First-principles data

Task: estimate the r²SCAN result for B2 PdAl [Pm3̄m].
Answer: enthalpy of formation -0.89 eV per atom
Experimentally, PdAl (phase not stated) has a formation enthalpy of -180 kJ/mol.

Q: What does r²SCAN+rVV10 give for CeScCdH₇ [Immm]?
A: The net magnetization is 0.00 Bohr magnetons per atom.

Task: estimate the r²SCAN result for SnPO₃Cl₃ [P1̄].
Answer: average discharge voltage to a 1.5 V cutoff vs. Li metal 2.74 V, specific capacity for lithium down to 1.5 V 463 mAh/g, ΔV/V (Li half-cell, discharged to 1.5 V) -4 % and theoretical Sn redox share of the capacity, assuming full reduction 76 %

Q: What does r²SCAN+rVV10 give for ScAlZrSe₅ [Pnma]?
A: The net magnetization is 0.00 Bohr magnetons per atom.

Task: estimate the r²SCAN result for InOsO₄ [P2₁/c].
Answer: shear modulus G 71 GPa and modulus of elasticity in tension 188 GPa

Q: What does r²SCAN+rVV10 give for CaAuSb [P6₃mc]?
A: The net magnetization is 0.00 Bohr magnetons per atom.

Q: What does r²SCAN+U give for Bi4Fe3O12 [I-43d]?
A: The largest atom-resolved magnetic moment is 3.14 μB, the J_s is 0.00 T and the energy of the lowest non-ferromagnetic order relative to the ferromagnetic state is -9 meV per magnetic atom.

Q: What does r²SCAN+U give for LaMnHfO₅ [Pnma]?
A: The enthalpy of formation is -3.21 eV per atom.

Task: estimate the r²SCAN+rVV10 result for BaPbSn [P63mc].
Answer: calculated minimum direct band gap 0.26 eV

Task: estimate the r²SCAN+rVV10 result for B3 MgTe.
Answer: shear modulus G 13 GPa and modulus of elasticity in tension 35 GPa

Q: What does r²SCAN give for the (011̄5) facet of Ta₃B [R3̄c]?
A: The vacuum work function is 3.78 eV.

Task: estimate the r²SCAN+U result for Mg₁₂Cd₂Zn₄Ni₃O₂₁ [Cm].
Answer: energy relative to the most stable decomposition products 48 meV/atom

Task: estimate the r²SCAN result for Co₃Ni₃Cu [P2/m] (remark: the magnetic order is undecided).
Answer: net magnetization 0.00 Bohr magnetons per atom

Q: What does HSE06 fit to orders, Monte Carlo give for MnTcO₃ [R3c] (transition: Néel)?
A: The T_N (HSE06, fit to magnetic configurations) is 343 K.

Q: What does r²SCAN give for MoGa₂Si [P4/nmm]?
A: The ρ_calc is 6.27 g/cm3, the energy relative to the most stable decomposition products is 151 meV/atom, the cohesive energy of the solid is 4.13 eV per atom and the Fermi-level density of states is 0.30 per eV per atom.

Q: What does r²SCAN+rVV10 give for VNi₃P₃ [Pmmn]?
A: The atomic volume is 12.1 A^3/atom.

Q: What does r²SCAN+U give for Li₂CuO₂ [C2/m]?
A: The bulk modulus K is 99 GPa.

Q: What does r²SCAN give for Hf2SiN4 [C2/m]?
A: The calculated minimum direct band gap is 2.14 eV.

Q: What does r²SCAN+rVV10 give for CuMgAlTe₃ [P222]?
A: The enthalpy of formation is -0.58 eV per atom.

Task: estimate the GGA-PBEsol result for PtGa₂ [I4₁/acd].
Answer: bulk modulus K 132 GPa

Task: estimate the r²SCAN result for the (11-21) surface of Mg3Co2Ru [P-3m1].
Answer: surface formation energy 1.15 J m⁻²

Q: What does r²SCAN give for A15 V₃Si [Pm3̄n]?
A: The ρ_calc is 5.87 g/cm3, the energy relative to the most stable decomposition products is -38 meV/atom, the cohesive energy of the solid is 5.18 eV per atom and the Fermi-level density of states is 1.21 per eV per atom.
Measurements on V3Si (Pm-3n) find a density of 5.71 g/cm³ (A15).

Q: What does r²SCAN+U give for CaMg₂VO₄ [R3̄m]?
A: The bulk modulus K is 154 GPa.

Q: What does r²SCAN+rVV10 give for LuAg₃Br₆ [P2/c]?
A: The ρ_calc is 5.89 g/cm3, the energy relative to the most stable decomposition products is 13 meV/atom and the cohesive energy of the solid is 3.37 eV per atom.